DFT results

crystal & symmetry & method & result & lab value \\
\hline
Mg$_{2}$TiVRh$_{4}$ & Fd$\bar{3}$m, No. 227 & PBEsol & bulk modulus 187 GPa & - \\
Al$_{2}$Hf$_{5}$N$_{3}$ & R$\bar{3}$m, No. 166 & r2SCAN & net magnetic moment 0.00 μB per atom & - \\
Mg2ZnO3 & I4/mmm & r2SCAN, without spin-orbit coupling, over all directions & mean electron effective mass 0.33 electron masses & - \\
Cs$_{2}$Ag$_{3}$Cu$_{3}$Ge$_{8}$Si$_{6}$S$_{24}$ & R3, No. 146 & r2SCAN+rVV10 & net magnetic moment 0.00 μB per atom & - \\
Ga$_{2}$Se$_{5}$ & C2/m, No. 12 & r2SCAN & holes' distance to the next band at their edge 0.49 eV & - \\
Sr$_{2}$PtGe & Amm2, No. 38 & r2SCAN+rVV10 & density 6.55 g/cm³; energy above competing phases 36 meV/atom; cohesive energy 4.31 eV/atom; states at Fermi level 0.52 per eV per atom & - \\
Ba$_{2}$Ca$_{2}$MgSi$_{2}$N$_{6}$ & C2/c, No. 15 & r2SCAN & bulk modulus 95 GPa & - \\
Th2Pd2Sn & P4/mbm & LDA & net magnetic moment 0.00 μB per atom & - \\
SrMg$_{2}$As$_{2}$ & P$\bar{3}$m1, No. 164 & evGW0 from r2SCAN & least direct gap by evGW0 2.80 eV & - \\
hafnium & Amm2, No. 38 & r2SCAN & density 12.88 g/cm³; cohesive energy 6.15 eV/atom; states at Fermi level 0.891 per eV per atom & Hf (P63/mmc): cohesive energy = 619.4 kJ/mol, or 6.42 eV per atom; Hf (hexagonal, P63/mmc): density = 13.31 g/cm³ (298 K) \\
Ti$_{2}$Ge$_{2}$N & R$\bar{3}$m, No. 166 & r2SCAN & formation energy -0.93 eV per atom & - \\
GeIr$_{4}$Te$_{7}$ & R3, No. 146 & r2SCAN & net magnetic moment 0.00 μB per atom & - \\